(001) silicon with a SiO2 overlayer, Si dangling bond (backed by three Si, a model of the Pb1 centre) with P in place of the Si near the interface, 0.7 Å into the Si from interface 2
functional: r2SCAN
remark: one site in one model; shallow levels aren't counted
defect charge stable across the Si bandgap: 0.00 e